1. Ag2NiCl4 (space group Cmmm): r2SCAN+U shifted to the HSE06 gap static index of refraction (electronic only) 1.90, ε∞ 3.62, n(589 nm) 1.94, double refraction at long wavelengths 0.014, birefringence Δn at 589 nm 0.016, Abbe number Vd 30
2. cesium rubidium silver chloride CsRbAgCl3 (space group P2_1/m): r2SCAN+rVV10 energy spacing of the two uppermost valence bands 0.00 eV